DFT results

Formula, System, Method, Remark, Shortest bond from adsorbate F to surface Al [Å], Longest Ru-P bond length within the adsorbate [Å], Longest F-P bond length within the adsorbate [Å], Longest Ru-H bond length within the adsorbate [Å]
RuH2(PF3)4 adsorbed on Al-terminated RuAl(100) precovered with 13.6 H per nm², 1.61 nm² cell, rev-vdW-DF2, an adsorbed state may be short-lived; it may split as it lands, 2.27, 2.27, 1.62, 1.71